O diffusion along the coincidence interface of Ru(0001) with Si-terminated 3C-SiC(111), matched at 4:3 surface cells, rotated by 30°, SiC strained by 1.4% and 1.4% by r²SCAN (remark: this method missed its lab check; an idealized interface) => relative energy of substitutional O, referenced to the most stable O state there 0.47 eV, relative energy of interstitial O, referenced to the most stable O state there 0.00 eV
O diffusion along the Σ13 (431)[-111] symmetric tilt grain boundary in fcc Cu by RPBE (remark: the same calculation in r2SCAN missed its lab check) => relative energy of substitutional O, referenced to the most stable O state there 0.00 eV, relative energy of interstitial O, referenced to the most stable O state there 0.15 eV
volume diffusion of oxygen in aluminum by RPBE (remark: the same calculation in r2SCAN missed its lab check) => relative energy of substitutional O, referenced to the most stable O state there 0.50 eV, relative energy of interstitial O, referenced to the most stable O state there 0.00 eV
O diffusion along the Σ5 (001) twist grain boundary in bcc W by PBEsol (remark: the same calculation in r2SCAN missed its lab check) => relative energy of substitutional O, referenced to the most stable O state there 1.24 eV, relative energy of interstitial O, referenced to the most stable O state there 0.00 eV
oxygen migration along a Σ5 [001](310) symmetric tilt grain boundary of bcc-Nb by RPBE (remark: the same calculation in r2SCAN missed its lab check) => relative energy of substitutional O, referenced to the most stable O state there 1.23 eV, relative energy of interstitial O, referenced to the most stable O state there 0.00 eV